First-principles data

Compound & Space group & System & Functional & Result \\
\hline
Mo$_{6}$ZrS$_{8}$ & P1 & gap: G0W0, wavelength: 589, thickness: 100 & r2SCAN with independent particles and G0W0's gap & polarization anisotropy of the absorption onset 0.02 eV; abs. coeff. (589 nm) 34.58 per μm; photovoltaic efficiency limit for an absorber thickness of 100 nm 24.0 %; high-frequency dielectric constant ε$_{∞}$ in the independent-particle approximation 17.91 \\
CuBa$_{2}$O$_{3}$ & C2/m & - & r2SCAN+U with independent particles and r2SCAN+U's gap & polarization anisotropy of the absorption onset 1.63 eV; high-frequency dielectric constant ε$_{∞}$ in the independent-particle approximation 9.83; abs. coeff. (589 nm) 4.26 per μm \\